rVV10 predicts that C$_2$H$_6$N$_{10}$O$_2$ [P$\bar{1}$] (pressurized to 4.5 GPa) (remark: doubtful: two programs disagree under rVV10) has a hole conductivity effective mass (directional harmonic mean) of 2.451 m_0.

SevenNet-l3i5 (machine-learned potential) gives Y$_2$TaNbO$_8$ [P2] an atomic volume of 12.7 Å³/atom.

r²SCAN+D3(BJ) gives C$_6$H$_{16}$O$_{14}$ [P$\bar{1}$] ((001) in-plane biaxial strain of -1.5%) a hole conductivity effective mass (directional harmonic mean) of 1.764 m_0 and an avg. in-plane stress (+ = tension) of -1.183 GPa.

optPBE-vdW predicts that Mg3Y2Lu2Co2 [P2/m] has a computed energy band gap of 0.00 eV.

SCAN+rVV10 gives Cr$_5$Ir [P4/mmm] (remark: doubtful) a mean density of states in a window of roughly ±0.2 eV centred on E$_F$ of 0.678 states/eV per atom, a spin polarization ratio near the Fermi energy of 74.65 % and a largest local magnetic moment (spin contribution) of 2.466 Bohr magnetons.

SevenNet-0 (machine-learned potential) gives WMn$_2$Ge [P4/mmm] (+2.25% equibiaxial strain in (001), other strain components zero) (remark: doubtful: it relaxed to a cell whose proportions differ from the given one's by over 8%) an E$_{strained}$ − E$_{unstrained}$ of 6.399 meV atom⁻¹ and an avg. in-plane stress (+ = tension) of 3.236 GPa.

r²SCAN+D3(BJ) gives B$_2$S$_2$O$_9$ [C2] ((001) in-plane biaxial strain of +1%) a computed energy band gap of 7.68 eV.

PET-OMat-S (machine-learned potential) gives Ba$_4$Pd$_4$Li$_3$AuZn$_4$ [R3m] a formation energy of -0.46 eV/atom.

PBEsol+D3(BJ) predicts that KAlSe$_2$ [I4/mcm] has an incompressibility of 34 GPa.

PET-OMAD-S (machine-learned potential) predicts that ordered Cd$_{0.75}$Zn$_{0.25}$Se [C2/m] (remark: without LO-TO splitting) has a highest phonon wavenumber at q = 0 (without LO–TO splitting) of 162 1/cm.

DFT-LDA predicts that CdSr$_2$RhO$_5$ [Immm] has a mean density of states in a window of roughly ±0.2 eV centred on E$_F$ of 0.314 states/eV per atom.

rVV10 gives V$_3$S$_4$Se$_2$ [P3m1] a formation energy of -0.86 eV/atom.